Computed values

HSEsol predicts that Cs2P4O11 in #42 has a formation energy per atom of -2.29 eV atom⁻¹.

r²SCAN gives Ni2PtSn4 in #166 a formation energy per atom of -0.31 eV atom⁻¹.

r²SCAN gives AuInSnTe4 in #82 a formation energy per atom of -0.26 eV atom⁻¹.

r2SCAN+U predicts that UV(BO3)2 in R-3 has a formation energy per atom of -2.90 eV atom⁻¹.

r²SCAN predicts that RbAu5 in #191 has a formation energy per atom of -0.21 eV atom⁻¹.

r²SCAN gives CaLuHf2N4 in #74 a formation energy per atom of -1.92 eV atom⁻¹.

r²SCAN predicts that Pt2OS in P-4m2 has a formation energy per atom of -0.53 eV atom⁻¹.

r²SCAN gives TiTa2W in #225 a formation energy per atom of -0.02 eV atom⁻¹.

r2SCAN+rVV10 predicts that Ba3Pr4P5 in #164 has a formation energy per atom of -1.41 eV atom⁻¹.

r²SCAN predicts that HfTaMn3Co5Sb5 in #160 has a formation energy per atom of -0.29 eV atom⁻¹.

r²SCAN gives Al3CrO6 in #146 a formation energy per atom of -3.07 eV atom⁻¹.

optB88-vdW gives ordered Ga2SiAsTe0.5Se1.5 in #156 a formation energy per atom of -0.33 eV atom⁻¹.

r²SCAN predicts that ZnPdO2 in P42/mmc has a formation energy per atom of -1.05 eV atom⁻¹.

r²SCAN gives Na3AgMo4O12 in #204 a formation energy per atom of -2.04 eV atom⁻¹.

r²SCAN gives Dy3O4F in #166 a formation energy per atom of -4.01 eV atom⁻¹.

r²SCAN predicts that Rh6Sn5Bi in #143 has a formation energy per atom of -0.35 eV atom⁻¹.

r²SCAN predicts that Mn2Fe3Al3 in #65 has a formation energy per atom of -0.21 eV atom⁻¹.

r²SCAN predicts that Li2SiS3 in Cmc21 has a formation energy per atom of -1.21 eV atom⁻¹.

r²SCAN gives Li2TaIrTe4 in #164 (spin-restricted) a formation energy per atom of -0.54 eV atom⁻¹.

r²SCAN predicts that InO in Pnnm has a formation energy per atom of -1.41 eV atom⁻¹.

r2SCAN+rVV10 predicts that Na4Li2CaPdSc2O8 in #2 has a formation energy per atom of -2.42 eV atom⁻¹.

r²SCAN predicts that Re3CO in #164 has a formation energy per atom of -0.53 eV atom⁻¹.

r²SCAN predicts that Ti7MnFe16Si8 in #160 has a formation energy per atom of -0.46 eV atom⁻¹.

vdW-DF-cx gives 1T-NbTe2 in P-3m1 a formation energy per atom of -0.43 eV atom⁻¹.

r2SCANh gives CaScAuB3C3Bi in R3 a formation energy per atom of -0.39 eV atom⁻¹.

r²SCAN gives Y2Ti4O11 in #167 a formation energy per atom of -3.43 eV atom⁻¹.

r2SCAN+rVV10 gives Sn5Te4I in #87 a formation energy per atom of -0.20 eV atom⁻¹.

r2SCAN+U gives AgCuRh2O4 in P-6m2 a formation energy per atom of -0.84 eV atom⁻¹.

r2SCANh predicts that GaPa3N6 in Cmc21 has a formation energy per atom of -1.67 eV atom⁻¹.

r²SCAN gives C49 TiGe2 a formation energy per atom of -0.41 eV atom⁻¹.

r2SCAN+rVV10 gives PbSe3 in #11 a formation energy per atom of -0.24 eV atom⁻¹.

r²SCAN predicts that Ca2MgSiF2 in #194 has a formation energy per atom of -2.17 eV atom⁻¹.